Simulation summary

β-Co2As2O7, (110) face, film 14.9 angstroms in thickness by PBEsol+DMFT → largest persistent d-electron local moment in the paramagnet 2.928 Bohr magnetons, max. instantaneous d moment 2.944 Bohr magnetons
CsLiMgS2 (#119), (100) face, film 8.3 angstroms in thickness by HSE06 → calculated energy gap 3.91 eV
HfPt3Se8 (#164), V_Se^0 defect (site 4 of 4), supercell size: 36 atoms by SOGGA → DOS near EF (about ±0.4 eV) 0.253 states/eV per atom
MgAuP (P3m1), (11-20) surface, 4.1 Å film by r2SCAN → IP 5.23 eV